Calculated properties

[r2SCAN+rVV10] orthorhombic ScOI (Pmmn): V/N = 23 Å^3/atom
[a learned potential, on slabs that it relaxed and DFT didn't] orthorhombic TaRhSi (Pnma): Wulff-averaged surface energy from slabs optimized by a machine learning interatomic potential without DFT relaxation = 2.98 J/m2, Wulff area fraction of the main facet family from slabs relaxed with a machine-learning potential but not with DFT = 37 %, flatness of the equilibrium crystal shape from slabs relaxed with a machine-learning potential rather than DFT = 1.03, equilibrium crystal shape (ECS) elongation from MLFF-relaxed slabs without DFT relaxation = 1.01, Wulff shape sphericity (MLIP-relaxed slabs, no DFT relaxation) = 0.96
[r²SCAN] monoclinic Sr3TcO6 (P21/c) (remark: the magnetic order is undecided): maximum local moment m_max = 0.55 μ_B, magnetization = 0.08 T, spin polarization ratio at the Fermi energy (absolute value) = 100 %, ferromagnetic stabilization energy relative to the lowest competing magnetic order = 2 meV per magnetic atom
[r2SCAN+rVV10] orthorhombic Zn4Se3S (Pmm2): V/N = 22 Å^3/atom
[r²SCAN] trigonal FeGa15Si16O48 (P31m): shear modulus μ = 77 GPa, elastic modulus = 199 GPa
[r²SCAN] rhombohedral ScSnO2 (R-3m): density = 5.46 g/cm3, formation energy ΔEcp relative to the most competing phases = 124 meV per atom, cohesion energy = 5.88 eV/atom, DOS(EF) = 0.10 per eV per atom
[a search for surface states (r2SCAN)] orthorhombic TlCuZrSe3 (Cmcm) (remark: a narrow gap among heavy atoms, without spin-orbit coupling): theoretical extent of unoccupied surface states into the band gap = 0.02 eV, theoretical extension of filled surface states into the gap from the valence band edge = 0.04 eV, theoretical energy range of the band gap covered by surface states = 0.06 eV
[r²SCAN] monoclinic SrGaSbO5 (C2/c): density = 5.54 g/cm3, formation energy ΔEcp relative to the most competing phases = -8 meV per atom, cohesion energy = 4.90 eV/atom
[r²SCAN] orthorhombic LaAuZn3 (Cmcm), neutral Zn vacancy defect (VZn), in the zinc-rich limit: E_form = 0.8 eV
[r2SCAN+rVV10] triclinic Sc11Nb3O24 (P1): density = 4.49 g/cm3, formation energy ΔEcp relative to the most competing phases = 4 meV per atom, cohesion energy = 7.23 eV/atom
[r²SCAN] orthorhombic ScO (Pmmn), (031)-oriented surface (remark: on (031), next to Sc): r2SCAN E_act for H2_ads dissociation = 0.01 eV, final-state energy for H2 dissociation onto adjacent sites (r2SCAN) = -2.23 eV, transition-state (TS) energy for H2 splitting at the r2SCAN level = -0.17 eV
[r²SCAN] monoclinic CeCoAl (C2/m), (100)-oriented surface, NSP calculation: E_surf = 1.3 J/m2